{"compound": "Zr2Nb(1 0 0) slab", "space_group": "P4/nmm", "system": "8.3 Å film", "method": "optB88-vdW", "mean density of states in a window of roughly ±0.2 eV centred on EF [states/eV per atom]": 1.419}
{"compound": "NbTi5C6(0 1 0) slab", "space_group": "C2/m", "system": "13.8 Å film", "method": "PBEsol", "mean density of states in a window of roughly ±0.2 eV centred on EF [states/eV per atom]": 0.307}
{"compound": "YScZnIn", "space_group": "F-43m", "system": "(110) surface, 7.5 Å film", "method": "PBEsol", "mean density of states in a window of roughly ±0.2 eV centred on EF [states/eV per atom]": 1.054}
{"compound": "ScBiSe(1 1 0) slab", "space_group": "P4/nmm", "system": "10.8 Å film", "method": "LDA", "mean density of states in a window of roughly ±0.2 eV centred on EF [states/eV per atom]": 0.507}